PET-MAD-S 1.6 (machine-learned potential) gives V$_2$CSn MAX phase [P6$_3$/mmc] a lowest zone-center optical phonon frequency (negative if imaginary) of 76.82 1/cm.
DFT (PBEsol) predicts that ordered PdIn$_{0.75}$Al$_{0.25}$ [P4/mmm] has a lowest zone-center optical phonon frequency (negative if imaginary) of 53.02 1/cm.
DFT (PBEsol) predicts that MoNbN [P4/nmm] has a lowest zone-center optical phonon frequency (negative if imaginary) of 142.4 1/cm.
DFT (PBEsol) predicts that BiFeO$_4$ [I4$_1$md] has a lowest zone-center optical phonon frequency (negative if imaginary) of 91.95 1/cm.